At the r2SCAN level, Mo2P in Pmmn shows a net moment of 0.00 μB/atom.
According to r2SCAN+rVV10, Mg5SiSb2 in R-3m has a net moment of 0.00 μB/atom.
According to r2SCAN+rVV10, Nb4Hg in I4/mmm has a net moment of 0.00 μB/atom.
According to r2SCAN, CsAsO2 in Pc has a net moment of 0.00 μB/atom.